Compound	Case	Method	Remark	Result
free-standing Hf0.5Zr0.5O2 slab (parent phase: monoclinic P21/c, orientation: (001), cation layers: 6)	Hf and Zr planes in alternation, 2×1 cell, bare slab, 1 Ca substituted for Hf and 1 O vacancy per 53 Å² cell, dopants in the next-to-surface cation layer of the pre-doping lower-vacuum-level face	PBEsol on r2SCAN+rVV10 geometries	the same calculation in r2SCAN+rVV10 missed its lab check	segregation energy of calcium relative to the middle of the film, negative if favourable -0.560 eV per Ca
non-crystalline Ga-Zn oxide of metal composition Ga:Zn = 1:5	O atom (bonded to 1 Ga and 3 Zn; 2.66 Å from the defect) at an O vacancy holding two H (charge 0; as two H on metals; the missing O was bonded to 1 Ga and 3 Zn; nearest metals Ga at 1.6 Å, Zn at 2.1 Å, Zn at 2.2 Å, Zn at 3.0 Å and Zn at 3.5 Å)	DFT-r2SCAN	not checked against measurements; a learned potential made the glass; includes a lasting rearrangement of the glass; with the core hole its sign may differ	O 1s BE shift (initial state only) vs. mean O BE of the defect-free film -0.43 eV; O 1s binding energy shift without final-state effects, relative to the same atom in the absence of the defect -0.48 eV